Formula  Case  Functional  Remark  ⁵⁹Co Fermi contact coupling constant [MHz]  Anisotropic ⁵⁹Co hyperfine parameter b (A∥ = a + 2b) [MHz]
sinoite (Si₂N₂O)  Co_Si, charge -1, spin 2, about C1 symmetry, nucleus: Co with 1 O at 1.79 Å and 3 N at 1.88 Å, part of the defect and with the most spin  DD-PBE0 on HSE06 geometries  transition-metal guests' couplings missed their lab check; the orbital term is left out, and may be large  -147  40.5